Calculated properties

cyclo[CH(O)CHCHCHCHCHCHCH](ads) + O(ads) → cyclo[C(O)CHCHCHCHCHCHCH](ads) + OH(ads) on Cu(111) / harmonic transition-state theory on RPBE//rev-vdW-DF2 / log10 of the forward rate constant in s⁻¹ (200 °C, per site at unit coverages) 9.1 / log10 of the forward rate constant in s⁻¹ (300 °C, per site at unit coverages) 9.9 / log10 of the forward rate constant in s⁻¹ (400 °C, per site at unit coverages) 10.4 / log10 of the backward rate constant in s⁻¹ (300 °C, per site at unit coverages) -0.2
MoSi2 (I4/mmm), interstitial Al / RPBE on r2SCAN geometries (remark: not checked against measurements; may not be converged with the cell's size; it pushes an atom of Si off its site) / solution energy (against bulk Al) 4.84 eV
InGaZnO4 in the amorphous state, O atom (bonded to 2 In and 1 Ga; to 2 In, 1 Ga and 1 Zn without the defect; 1.95 Å from the defect) at an O vacancy (charge +2; the missing O was bonded to 1 In, 1 Ga and 1 Zn; nearest metals In at 2.1 Å, Zn at 2.2 Å, Ga at 2.4 Å, Zn at 2.9 Å and Zn at 3.0 Å) / r2SCAN (remark: not checked against measurements; a learned potential made the glass; without the cell's charged background, about 0.2 eV higher per unit of positive charge; with the core hole its sign may differ) / initial-state O 1s binding-energy shift (relative to its element's mean in the defect-free film) 0.12 eV / initial-state O 1s binding-energy shift (relative to the same atom without the defect) -0.13 eV
diamond cubic silicon, Zn–Zn defect pair (Zn_Si–Zn_Si), charge 0, spin 1, about D3d symmetry, nucleus: Si with 4 Si at 2.36 Å, 3.83 Å from the atom with the most spin, mean of 6 alike / r2SCAN on HSE06 geometries (remark: the ground state is unsure; probably depends on the cell's size) / net spin on the atom (in its Voronoi cell) 0.015 electrons
crystalline HfO2 (P21/c), etch reaction HfO2(s) + 4 CF3COOH(g) → Hf(CF3COO)4(g) + 2 H2O(g) / ωB97M-V//r2SCAN+rVV10 (remark: only r2SCAN+rVV10 has a lab check's verdict) / overall reaction energy per atom removed 0.76 eV
gaseous tBuOH, name: tert-butanol / binary-encounter-Bethe (BEB) theory on Hartree-Fock orbitals with an ωB97M-V threshold / peak total electron-impact ionization cross section 12.2 Å²
reaction TiF(OH)(g) + e⁻ → TiF⁻(g) + OH(g) / r2SCAN-D4//ωB97X-D3(BJ) (remark: not checked against measurements) / thermochemical threshold energy at 0 K 4.45 eV
gaseous Se(NH2)(NEtMe), name: amido(ethylmethylamido)selenium / binary-encounter-Bethe (BEB) theory on Hartree-Fock orbitals with an ωB97M-V threshold (remark: not checked against measurements) / total electron-impact ionization cross section at 10 eV 0.405 Å² / total electron-impact ionization cross section at 12 eV 1.25 Å² / total electron-impact ionization cross section at 15 eV 2.86 Å² / total electron-impact ionization cross section at 20 eV 6.41 Å² / total electron-impact ionization cross section at 30 eV 11.7 Å² / total electron-impact ionization cross section at 50 eV 16.0 Å²